DFT results

melt-quenched amorphous InGaZnO4 (quench rate 3 K/ps), Zn atom (bonded to 4 O; 2.54 Å from the defect) at interstitial H (charge +1; as a hydroxyl; nearest metals Zn at 2.4 Å, Zn at 2.5 Å, In at 2.7 Å, Ga at 2.7 Å and Zn at 2.8 Å)
functional: r²SCAN
remark: not checked against measurements; a learned potential made the glass; includes a lasting rearrangement of the glass; without the cell's charged background, about 0.2 eV higher per unit of positive charge; with the core hole its sign may differ
initial-state Zn 1s binding-energy shift (relative to its element's mean in the defect-free film): -0.13 eV
initial-state Zn 1s binding-energy shift (relative to the same atom without the defect): -0.03 eV